Simulation summary

DFT-r2SCAN predicts that tetragonal PtCuTe2 (space group P4/mmm) has a near-Fermi-level density of states (DOS, window half-width ≈ 0.2 eV) of 0.526 states/eV per atom and a ⟨v_F⟩ of 9.044 10⁵ m/s.